Formula & Case & Method & Remark & ²⁹Si Fermi contact term [MHz] & Silicon-29 dipolar hyperfine coupling constant (A∥ − A_iso)/2 [MHz] \\
\hline
4H-silicon carbide & F at an interstitial site complexed with a vanadium-for-Si substitution, 4H polytype, charge +1, spin 1/2, on the quasi-cubic site of Si, about C1 symmetry, nucleus: Si with 4 C at 1.82 to 1.97 Å and 1 V at 2.57 Å, 2.57 Å from the atom with the most spin & PBEsol on HSE06 geometries & the isotropic part lacks core polarization & -22.7 & -0.47 \\